Computed values

At the DFT-r2SCAN level, P at a vacancy trap on the Ni sublattice of Ni2Si in Pnma (energetically preferred Ni site, 8 Ni in the coordination shell of P, a single Si transferred to the Ni sublattice from its normal position) shows a vibrational energy ħω of P in the fixed host (lowest of three modes) of 33 meV, a vibrational energy ħω of P in the fixed host (middle of three modes) of 44 meV and a vibrational energy ħω of P in the fixed host (highest of three modes) of 48 meV.
At the DFT-r2SCAN level, phosphorus hopping between interstitial positions in HfN in Fm-3m (in its stable configuration P displaces N and occupies its site, at the highest-energy transition state for 3D diffusion, P coordinated by 2 N and 2 Hf) shows a vibrational energy ħω of P in the fixed host (lower of two modes across the path) of 40 meV and a vibrational energy ħω of P in the fixed host (higher of two modes across the path) of 91 meV.